Computed values

Sc2OsGa (P4/mmm) by DFT (r2SCAN) => ρ_calc 8.27 g/cm3, atomization energy per atom 5.40 eV per atom, total density of states (TDOS) at EF 0.33 per eV per atom